Simulation summary

wurtzite gallium mononitride (P6₃mc, No. 186), substitutional sodium on the gallium site, charge +1, spin 3/2, about C3v symmetry, nucleus: Ga with 4 N at 1.94 to 1.95 Å, 3.45 Å from the atom with the most spin, mean of 3 alike | r2SCAN on HSE06 geometries (remark: the sign means little, as η is near 1) | ⁶⁹Ga quadrupolar coupling constant C_Q 2.15 MHz